First-principles data

crystal  symmetry  system  functional  remark  result
triclinic Cd₂P₂O₇  P1̄, #2  V_P× (site 1 of 2), 44-atom supercell  HSE06  -  mean outward NN displacement Δr around the defect -0.271 angstrom; largest host-atom relaxation distance 1.341 angstrom
hexagonal Mg₁₂Zn₂In₃Ga  P6̄, #174  -  PBEsol  -  calculated VBM–CBM gap 0.00 eV
tetragonal AuAg₁₅In₄  P4/mmm, #123  -  r2SCAN  -  cell length a 4.172 angstrom; c 20.84 angstrom
orthorhombic LuPd₂Si  Pnma, #62  Sb_Si, sublattice concentration 1/8  r2SCAN  -  cell length a 7.217 angstrom; lattice parameter b 6.988 angstrom; c 5.480 angstrom; average distance from the dopant site to its 6 nearest neighbors 2.655 angstrom; relative variation of the volume per atom 2.359 %
Hf2MnIr  P4/mmm  Ni substituting for Ir, 1 in 8  HISS  -  density of states within about 0.4 eV of the Fermi energy 0.184 states/eV per atom
monoclinic Rb₃NbSeSTe₂  Cm, #8  -  PBEsol  -  polycrystalline longitudinal elastic wave velocity v_l 2.213 km s⁻¹; shear sound speed (polycrystalline) 1.044 km s⁻¹; Debye temperature Θ_D from the average sound velocity 104.1 K
ZrSeTe  P63mc  sheet, 2 layers  r2SCAN  -  ionisation energy 5.02 eV
cubic CaInF₆  Fm3̄m, #225  -  PET-MAD-S 1.6 (machine-learned potential)  without LO-TO splitting  highest phonon wavenumber at q = 0 (without LO–TO splitting) 540 cm⁻¹
MgAs₂  -  (001) film, thickness ~8 Å, Bi replacing the outermost As atoms  PBEsol  -  ionisation energy 4.28 eV
hexagonal Ta₄GaAlC₂(112̄0) surface  P6̄m2, #187  7.7 Å thin film  HSE06  -  work function 3.83 eV
monoclinic Sc₆As₂SeS  Pm, #6  -  r²SCAN+rVV10  doubtful: it includes the strain energy of another functional's geometry  heat of formation -1.44 eV per atom
monoclinic Au₅Zn₂  C2/c, #15  -  PBEsol  -  cell volume per atom 16.1 A^3/atom